DFT results

## LaYCuZn (space group P4mm)
WC results
D(E) averaged from about 0.2 eV below to about 0.2 eV above EF: 0.968 states/eV per atom
average band velocity magnitude at EF: 3.090 10⁵ m/s

## Hf3CB2 (space group No. 139)
SevenNet-l3i5 (machine-learned potential) results
lowest q = 0 optical phonon frequency ν_opt (minus sign if imaginary): 78.66 cm⁻¹

## Ti3Nb3W2Al4 (space group No. 139)
r2SCAN-L results
D(E) averaged from about 0.4 eV below to about 0.4 eV above EF: 0.721 states/eV per atom
mixing enthalpy with respect to P4/mmm Ti3WAl2 and P4/mmm Nb3WAl2: -7.597 meV per atom

## SrAuGaN (space group No. 129)
PET-MAD-S 1.6 (machine-learned potential) results
formation energy per atom: -0.65 eV/atom

## Cu2CdSnSeSTe2 (space group No. 8)
DFT (r2SCAN) results
volumetric mass density: 5.698 g cm⁻³
average nearest-neighbor distance ⟨dNN⟩: 2.454 Å
a-axis lattice constant: 8.452 Å
length of lattice vector b: 8.492 Å
lattice constant c: 7.227 Å
lattice parameter β (conventional cell): 125.5 deg

## Hf2ZrTiSi2 (space group No. 42)
DFT-PBEsol results
D(E) averaged from about 0.2 eV below to about 0.2 eV above EF: 0.487 states/eV per atom
shear modulus (VRH average): 98.64 GPa
modulus of elasticity (Hill average): 240.7 GPa
polarization-averaged intraband plasma energy: 3.336 eV
(ρλ)_avg over directions: 18.52 10⁻¹⁶ Ω m²
Poisson's ratio νH in the Hill approximation: 0.220

## TiPd (space group P4/nmm)
PBEsol+SOC results
remark: doubtful
average band velocity magnitude at EF: 2.367 10⁵ m/s

## Cr2Co (space group No. 227)
hybrid DFT (HSE06) results
D(E) averaged from about 0.2 eV below to about 0.2 eV above EF: 0.479 states/eV per atom

## Ti4S5 (space group No. 87)
TM results
formation energy per atom: -1.48 eV/atom

## BiSbAlS4Cl (space group No. 8), in the BiSbAlS4Br lattice
r2SCAN+D3(BJ) results
remark: without LO-TO splitting
maximum zone-center phonon frequency (no LO-TO splitting): 362 cm⁻¹

## BaSrAgZn (space group No. 160)
DFT-PBEsol results
electrical resistivity at 300 K: 32.2 micro-ohm cm

## LiYTe2 (space group P-3m1)
DFT-PBEsol results
B0: 35 GPa